Computed values

With DFT-LDA, we obtain for ordered LiGaSe1.5Te0.5 (space group No. 5) a calculated lowest direct bandgap of 1.975 eV.

Calculations on TiPt2In (space group No. 123) with GGA-PBEsol yield an enthalpy of formation of -0.69 eV/atom.

Calculations on rhombohedral perovskite LaNiO3 with r²SCAN yield a density of states N(E) averaged over approximately E_F ± 0.4 eV of 0.116 states/eV per atom, a DOS spin polarization near E_F of 92.80 % and a largest single-site spin moment (m_max) of 0.982 μ_B.

With r²SCAN, we obtain for MoRh2Al (space group No. 123) an atomic volume of 13.9 Å³ per atom.

Calculations on ordered CuZn2Ge0.5Si0.5 (space group No. 187) with r²SCAN yield an enthalpy of formation of 0.17 eV/atom.

Calculations on SrMgAg2Si2 (space group No. 164) with r²SCAN yield an enthalpy of formation of -0.22 eV/atom.

With MACE-MPA-0 (machine-learned potential), we obtain for ordered Ga0.75Al0.25Sb0.5As0.5 (space group No. 38) a polycrystalline longitudinal sound velocity of 4.298 km s⁻¹, a polycrystalline shear wave velocity of 2.386 km s⁻¹ and a Debye temperature from elastic constants of 265.0 K.

Calculations on Sc2ZnO4 (space group R3m) with HSE yield a calculated bandgap of 4.49 eV.